IrO3* on Ir(111) was studied in optB88-vdW//rev-vdW-DF2 (remark: the same calculation in rev-vdW-DF2 missed its lab check), where its adsorption energy E_ads (negative = bound) equals -3.13 eV and its formation energy with Ir(s), H2O(g) and H2(g) as reference states equals 3.17 eV.
Within r2SCAN+rVV10//rev-vdW-DF2, CH3CH2CH3* on Mo(110) (remark: the same calculation in rev-vdW-DF2 missed its lab check) is found to have an adsorption energy E_ads (negative = bound) of -0.46 eV and a formation energy referenced to gas-phase CH4 and H2 of 1.05 eV.
the HI adsorption complex on Si0.5Ge0.5(100)-(2x1) at an hydrogen coverage of one atom per dimer atom (intact molecule, surface coverage 0.82 nm^-2) was studied in ωB97M-V//r2SCAN+rVV10 (remark: not checked against measurements; one random arrangement of the alloy), where its adsorption energy (negative if bound) equals -0.22 eV.
clean TiC(100) with adsorbed HfCl4 (intact molecule, surface coverage 0.82 nm^-2) was studied in rev-vdW-DF2 (remark: the same calculation in r2SCAN+rVV10 missed its lab check), where its adsorption energy (negative if bound) equals -2.56 eV.
ZrCp(NMe2)3 adsorbed on amorphous InGaZnO4 with 6.9 OH per nm² (coverage 0.86 per nm², intact) was studied in HSE06-D3//r2SCAN+rVV10 (remark: not checked against measurements; one small patch, and a learned potential made the glass; the surface is metastable, as it has a lower form; at best metastable, as a reacted form is lower in r2SCAN+rVV10), where its adsorption energy (negative if bound) equals -1.42 eV.
Within rev-vdW-DF2, SiI2* on Si-terminated TaSi2(10-12) (remark: this method missed its lab check; some starts fell apart, so it may be short-lived) is found to have an adsorption energy E_ads (negative = bound) of -2.27 eV and a formation energy taking HI(g), SiH4(g) and H2(g) as reference states of -2.36 eV.
AlMe2Cl adsorbed on Si(111), with one CH3 on each top Si atom (coverage 0.87 per nm², intact) was studied in HSE06-D3//r2SCAN+rVV10 (remark: not checked against measurements; counts from the monomer, though the vapour can be largely dimers), where its adsorption energy (negative if bound) equals -0.52 eV.
Within r2SCAN+rVV10, HfCp2Cl2 adsorbed on Ru(0001), with a full layer of H in fcc hollows (intact molecule, surface coverage 0.99 nm^-2) (remark: not checked against measurements) is found to have an adsorption energy (negative if bound) of -0.77 eV.